Simulation summary

TaNb3V2C3 (space group P3m1) was studied in r2SCAN, where its lattice parameter a equals 3.058 Å and its cell length c equals 14.46 Å.
Pt6Cu5As (space group Immm) was studied in r2SCAN, where its lattice parameter a equals 3.986 Å, its lattice constant b equals 7.004 Å, its cell length c equals 11.82 Å, its crystallographic density D_x equals 15.72 g/cm3, its ⟨d_NN⟩ equals 2.580 Å and its closest atom–atom distance equals 2.540 Å.
YCu2Al2 (space group Fmmm) was studied in PBEsol, where its lattice parameter a equals 5.895 Å, its lattice constant b equals 5.914 Å, its crystallographic density D_x equals 5.246 g/cm3, its ⟨d_NN⟩ equals 2.560 Å and its mean Al–neighbor distance (5 nearest neighbors) equals 2.427 Å.
Within PBEsol, Ba2AgIn2 (space group C2/m) is found to have a lattice parameter a of 12.52 Å, a lattice constant b of 5.218 Å, a cell length c of 10.21 Å, a crystallographic density D_x of 6.545 g/cm3, a ⟨d_NN⟩ of 3.024 Å and a lattice angle β of the conventional cell of 111.4 °.